Formula, Symmetry, System, Method, Remark, Result
bixbyite In2O3, Ia-3, C on O's site next to C on O's site, r2SCAN, C_O–C_O(+6) may not be converged; the host may rearrange around C_O(+4); a level of C_O–C_O may be missing, binding energy (positive if they attract) (C_O(+2) + C_O(+4) → C_O–C_O(+6)) -0.52 eV
HfO2, Pca21, Ti on Hf's site next to a vacancy of Hf, r2SCAN, Ti_Hf–v_Hf(-4) may not be converged; Ti_Hf–v_Hf can rearrange into a lower defect; v_Hf(-4) may not be converged; v_Hf can rearrange into a lower defect, binding energy (positive if they attract) (Ti_Hf(0) + v_Hf(-4) → Ti_Hf–v_Hf(-4)) 0.50 eV
wurtzite GaN, P63mc, cadmium-vacancy pair (Cd(Ga)–Vac(N)), HSE06, -, binding energy (positive if they attract) (Cd_Ga(0) + v_N(+2) → Cd_Ga–v_N(+2)) 2.16 eV; binding energy (positive if they attract) (Cd_Ga(-1) + v_N(+1) → Cd_Ga–v_N(0)) 1.77 eV
diamond cubic Si, Fd-3m, aluminum-lithium pair (Al(Si)–Li(i)), HSE06, -, binding energy (positive if they attract) (Fermi level at the valence band's top) 0.55 eV; binding energy (positive if they attract) (Fermi level at mid-gap) 0.55 eV; binding energy (positive if they attract) (Fermi level at the conduction band's bottom) 0.55 eV; binding energy (positive if they attract) (between neutral defects) 1.69 eV
HfSiO4, I41/amd, F on O's site next to a vacancy of Hf, PBE0, -, binding energy (positive if they attract) (F_O(+1) + v_Hf(-2) → F_O–v_Hf(-1)) 2.07 eV
hexagonal La2O3, P-3m1, Ge on La's site next to interstitial H, HSE06, the host may rearrange around Ge_La–H_i(0), binding energy (positive if they attract) (Ge_La(+1) + H_i(-1) → Ge_La–H_i(0)) 0.96 eV
4H-SiC, -, fluorine-germanium pair (F(C)–Ge(Si)), r2SCAN, -, binding energy (positive if they attract) (F_C(+3) + Ge_Si(0) → F_C–Ge_Si(+3)) 0.18 eV; binding energy (positive if they attract) (F_C(+1) + Ge_Si(0) → F_C–Ge_Si(+1)) 0.58 eV; binding energy (positive if they attract) (F_C(0) + Ge_Si(0) → F_C–Ge_Si(0)) 0.57 eV; binding energy (positive if they attract) (F_C(-1) + Ge_Si(0) → F_C–Ge_Si(-1)) 0.61 eV
alpha-quartz SiO2, -, gallium-gallium pair (Ga(Si)–Ga(Si)), HSE06, -, binding energy (positive if they attract) (Fermi level at mid-gap) -1.22 eV; binding energy (positive if they attract) (Fermi level at the conduction band's bottom) -1.22 eV; binding energy (positive if they attract) (between neutral defects) 0.84 eV